Compound	Space group	Case	Method	Remark	Surface energy [J/m2]
Mg3Hf3Zr	P63/m	(0001) surface, 4.9 Å film	PET-MAD-S 1.6 (machine-learned potential)	-	1.4
Ca2MnN3	P-1	(001) surface, 17.3 Å film	BEEF-vdW	doubtful: it includes the strain energy of another functional's geometry	1.0
(110)-oriented tetragonal Ag-Cu compound AgCu surface	P4/mmm, #123	6.1-Å-thick slab	vdW-DF-C09	doubtful: it includes the strain energy of another functional's geometry	1.7
(100)-oriented tetragonal CaPd2PAs surface	I4mm, #107	8.4-Å-thick slab	r2SCAN+D3(BJ)	-	1.3
(10-10)-oriented trigonal La-Sc-Ni-Sn compound LaScNi2Sn2 surface	P-3m1, #164	15.3-Å-thick slab	r²SCAN	-	1.6
MgZnTe2	Pnma	(100) surface, 11.2 Å film	HSE	-	0.3
(100)-oriented tetragonal Ag-Al compound AgAl surface	P4/mmm, #123	10.0-Å-thick slab	GGA-PBEsol	-	1.1
(0001)-oriented hexagonal Mn-Pt compound MnPt3 surface	P63/mmc, #194	4.5-Å-thick slab	HSEsol	doubtful: it includes the strain energy of another functional's geometry	1.7
YAu2Ga2	I4/mmm	(100) surface, 7.9 Å film	DFT-LDA	doubtful: it includes the strain energy of another functional's geometry	1.5
rhombohedral lanthanum rhodium selenide (La2RhSe)	R-3m, #166	(11-20) surface plane, 8.2-Å-thick slab	HSE	doubtful: it includes the strain energy of another functional's geometry	0.9
Zn2PAt	I-42d	(110) surface, 4.2 Å film	PET-MAD-S 1.6 (machine-learned potential)	-	0.4
rhombohedral scandium chromium arsenide (ScCrAs2)	R-3m, #166	(11-20) surface plane, 3.8-Å-thick slab	LDA+SOC	doubtful: it includes the strain energy of another functional's geometry	1.4
(100)-oriented monoclinic Ba2OHI surface	C2/m, #12	18.2-Å-thick slab	GGA-PBEsol	-	0.3
(010)-oriented orthorhombic Ni-Yb compound NiYb surface	Pnma, #62	5.8-Å-thick slab	r²SCAN	-	1.2
(100)-oriented tetragonal Ti-V-W compound TiVW surface	P4/nmm, #129	6.2-Å-thick slab	PET-OMAD-S (machine-learned potential)	-	2.7
orthorhombic potassium tin bromide (KSnBr3)	Cmcm, #63	(100) surface plane, 4.3-Å-thick slab	GGA-PBEsol	-	0.1
(001)-oriented monoclinic LiPoO2Br surface	P21/m, #11	14.3-Å-thick slab	HISS	doubtful: it includes the strain energy of another functional's geometry	0.9
(001)-oriented orthorhombic Cu-Al compound Cu2Al surface	Cmcm, #63	8.5-Å-thick slab	EAM (force field)	-	1.2
FeRh4Si2	R-3m	(0001) surface, 6.6 Å film	r²SCAN	doubtful: it includes the strain energy of another functional's geometry	1.9
trigonal rubidium yttrium scandium sulfide (Rb2YScS4)	P-3m1, #164	(11-20) surface plane, 3.9-Å-thick slab	r2SCAN+D3(BJ)-ATM	-	0.5
(10-10)-oriented hexagonal Nb-Ni-Al compound Nb2NiAl3 surface	P63/mmc, #194	8.9-Å-thick slab	GGA-PBEsol	-	2.3
(001)-oriented orthorhombic Mn-Au-Sn compound MnAu2Sn6 surface	Immm, #71	14.3-Å-thick slab	optB86b-vdW	doubtful: it includes the strain energy of another functional's geometry	0.6
(110)-oriented tetragonal Pd-Cu-In compound Pd5CuIn4 surface	P4/mmm, #123	4.5-Å-thick slab	GGA-PBEsol	-	1.1
tetragonal calcium bismuth fluoride (Ca2BiF)	P4/nmm, #129	(100) surface plane, 11.6-Å-thick slab	r2SCAN+D3(BJ)-ATM+SOC	-	0.8